Computed values

With DFT-LDA, we obtain for a 2D sheet of Si2Te2I (P-1) (thickness of 4 layers) a calculated lowest direct band-gap energy E_dir of 1.645 eV.

Calculations on CaSn2Te3 (Immm) with HSE06 hybrid DFT yield a calculated lowest direct band-gap energy E_dir of 1.028 eV.